Within r²SCAN+rVV10, C10H9NO4 (P-1) is found to have a H–O nearest-neighbor distance of 1.01 angstrom, a C–H nearest-neighbor distance of 1.08 angstrom, an O–N nearest-neighbor distance of 1.23 angstrom, a C–O nearest-neighbor distance of 1.24 angstrom and a first-neighbor distance r(C–C) of 1.35 angstrom. Within r2SCAN meta-GGA, Y10Al3Sb3 (P-62m) is found to have an Y–Al nearest-neighbor distance of 3.05 angstrom and an Y–Sb nearest-neighbor distance of 3.06 angstrom. FeNi5Pt2 (I4/mmm) was studied in r2SCAN meta-GGA, where its Fe–Ni nearest-neighbor distance equals 2.47 angstrom, its first-neighbor distance r(Ni–Ni) equals 2.47 angstrom and its Ni–Pt nearest-neighbor distance equals 2.60 angstrom. the bismuth nickel gallium oxide Bi2NiGaO6 (R3) was studied in r²SCAN+U, where its Ga–O nearest-neighbor distance equals 1.93 angstrom, its Ni–O nearest-neighbor distance equals 2.05 angstrom and its Bi–O nearest-neighbor distance equals 2.26 angstrom. the scandium silver germanide Sc3Ag4Ge4 (Immm) was studied in r2SCAN meta-GGA, where its Ag–Ge nearest-neighbor distance equals 2.52 angstrom and its Sc–Ge nearest-neighbor distance equals 2.98 angstrom. the gadolinium nickel germanide GdNiGe3 (Cmmm) was studied in r2SCAN meta-GGA, where its Ni–Ge nearest-neighbor distance equals 2.30 angstrom and its Gd–Ge nearest-neighbor distance equals 3.07 angstrom. CoPdAs4 (P2/m) was studied in r2SCAN meta-GGA, where its Co–As nearest-neighbor distance equals 2.30 angstrom and its Pd–As nearest-neighbor distance equals 2.50 angstrom. CaRhGa (Pnma) was studied in r2SCAN meta-GGA, where its Rh–Ga nearest-neighbor distance equals 2.53 angstrom and its Ca–Rh nearest-neighbor distance equals 2.98 angstrom.